First-principles data

## gallium nitride, nitrogen interstitial (N(i)), charge 0, spin 1/2, about Cs symmetry, nucleus: Ga with 4 N at 1.88 to 1.94 Å, 1.88 Å from the atom with the most spin
PBEsol on HSE06 geometries results
⁶⁹Ga quadrupole coupling constant: 20.2 MHz
spin-up minus spin-down electron count in the atom's Voronoi cell: -0.001 electrons